| Compound | Symmetry | Case | Method | Adsorption energy of H by r2SCAN [eV] | Adsorption energy of N by r2SCAN [eV] | Adsorption energy of H less that of N by r2SCAN [eV] |
|---|---|---|---|---|---|---|
| MnFe7Co3Al | Pmm2 | (001) surface, slab: large | r2SCAN meta-GGA | 0.03 | -1.24 | 1.27 |